Relaxed structures from a DFT study of the gas-phase ligand exchange Rh(Me-amd)(CO)2 + Al(CH3)3 → Rh(CH3)(CO)2 + Al(Me-amd)(CH3)2; Me-amd: N,N'-dimethylacetamidinate

They can include metastable forms and fragments. Learned potentials proposed many of the starting structures.

The products' complex (1 Al, 9 C, 18 H, 2 N, 2 O and 1 Rh atoms, singlet), relaxed in ωB97X-D3(BJ):
33
pbc="F F F"
Rh 0.694 -1.676 0.566
C -0.876 2.412 -0.719
H -0.021 3.048 -0.442
H -1.014 2.516 -1.809
H -1.767 2.825 -0.216
N -0.587 1.042 -0.317
C -1.46 0.066 -0.568
C -2.76 0.407 -1.255
H -3.408 -0.463 -1.397
H -3.31 1.162 -0.672
H -2.552 0.848 -2.241
N -1.163 -1.166 -0.219
C -2.069 -2.278 -0.461
H -3.061 -2.132 0.002
H -2.209 -2.482 -1.537
H -1.637 -3.187 -0.016
C 2.469 -1.96 1.065
O 3.57 -2.089 1.336
C -0.072 -1.768 2.369
O -0.512 -1.766 3.417
Al 1.049 0.756 0.627
C 2.608 1.44 -0.354
H 2.755 2.519 -0.168
H 3.536 0.94 -0.026
H 2.532 1.297 -1.444
C 1.379 -1.514 -1.387
H 2.46 -1.385 -1.543
H 1.082 -2.482 -1.834
H 0.854 -0.716 -1.932
C 0.888 1.342 2.503
H 1.01 2.44 2.565
H -0.084 1.098 2.963
H 1.675 0.906 3.143

The reactants' complex (1 Al, 9 C, 18 H, 2 N, 2 O and 1 Rh atoms, singlet), relaxed in ωB97X-D3(BJ):
33
pbc="F F F"
Rh 0.027 0.314 -2.024
C 2.181 0.533 0.311
H 2.73 -0.37 0.012
H 2.628 1.399 -0.206
H 2.307 0.652 1.398
N 0.772 0.354 -0.053
C -0.099 1.404 0.241
C 0.067 2.245 1.467
H 0.217 1.587 2.335
H -0.797 2.894 1.645
H 0.963 2.876 1.363
N -1.004 1.496 -0.674
C -2.159 2.36 -0.686
H -3.062 1.747 -0.827
H -2.271 2.936 0.245
H -2.087 3.064 -1.529
C -0.931 0.552 -3.611
O -1.537 0.728 -4.561
C 1.294 -0.757 -2.899
O 2.091 -1.379 -3.423
Al 0.065 -1.442 0.67
C -1.896 -1.344 0.395
H -2.377 -0.517 0.947
H -2.185 -1.238 -0.666
H -2.365 -2.277 0.759
C 0.615 -1.388 2.581
H 1.709 -1.377 2.736
H 0.247 -2.305 3.077
H 0.193 -0.546 3.16
C 1.023 -2.814 -0.394
H 1.02 -3.763 0.175
H 0.538 -3.031 -1.361
H 2.085 -2.591 -0.601
